Simulation summary

NdRh2P2 [P4/nmm] by DFT-r2SCAN → interband ε2 (0.5 eV) 45, interband ε2 (0.75 eV) 34, interband ε2 (1 eV) 22, interband ε2 (1.25 eV) 18, interband ε2 (1.5 eV) 20, interband ε2 (2 eV) 17
Ga4Au3AgY2 [P-4m2] by DFT-r2SCAN → interband ε2 (3 eV) 11, interband ε2 (5 eV) 6.8
Al3In4MgSr2 [P-4m2] by DFT-r2SCAN → interband ε2 (0.5 eV) 33, interband ε2 (0.75 eV) 20, interband ε2 (1 eV) 16, interband ε2 (1.25 eV) 24, interband ε2 (1.5 eV) 23, interband ε2 (2 eV) 33
BiCuBaSb [P4/nmm] by r²SCAN+rVV10 → interband ε2 (3 eV) 12, interband ε2 (5 eV) 6.0
ordered SrMg0.5Zn0.5Cu3 [C2/m] by DFT-r2SCAN → interband ε2 (0.5 eV) 95, interband ε2 (0.75 eV) 49, interband ε2 (1 eV) 34, interband ε2 (1.25 eV) 25, interband ε2 (1.5 eV) 21, interband ε2 (2 eV) 11
Sn2AgPtLa [P4/nmm] by DFT-r2SCAN → interband ε2 (3 eV) 12, interband ε2 (5 eV) 7.2
Rh2GeSi [P21/m] by DFT-r2SCAN → interband ε2 (0.5 eV) 28, interband ε2 (0.75 eV) 10, interband ε2 (1 eV) 7.6, interband ε2 (1.25 eV) 8.7, interband ε2 (1.5 eV) 9.6, interband ε2 (2 eV) 16
Y2CrAlC [P4/mmm] by DFT-r2SCAN → interband ε2 (0.5 eV) 25, interband ε2 (0.75 eV) 19, interband ε2 (1 eV) 26, interband ε2 (1.25 eV) 20, interband ε2 (1.5 eV) 18, interband ε2 (2 eV) 20
Au8ZnSn2 [C2/m] by DFT-r2SCAN → interband ε2 (3 eV) 8.0, interband ε2 (5 eV) 4.8
InPd4Sc3 [R-3m] by DFT-r2SCAN → interband ε2 (3 eV) 7.2, interband ε2 (5 eV) 14
AlMn4Mo [F-43m] by DFT-r2SCAN → interband ε2 (0.5 eV) 81, interband ε2 (0.75 eV) 60, interband ε2 (1 eV) 40, interband ε2 (1.25 eV) 37, interband ε2 (1.5 eV) 33, interband ε2 (2 eV) 31
SnRh2Ca5 [I4/mcm] by DFT-r2SCAN → interband ε2 (3 eV) 9.6, interband ε2 (5 eV) 4.2
Bi2Pt2Sr [P21/m] by r²SCAN+rVV10 → interband ε2 (3 eV) 12, interband ε2 (5 eV) 7.5
TiNbCP [P-6m2] by DFT-r2SCAN → interband ε2 (3 eV) 16, interband ε2 (5 eV) 11
AlGa2Pd2Ba [Cmcm] by DFT-r2SCAN → interband ε2 (3 eV) 11, interband ε2 (5 eV) 6.0
In3IrRh2 [Cmmm] by DFT-r2SCAN → interband ε2 (3 eV) 12, interband ε2 (5 eV) 7.5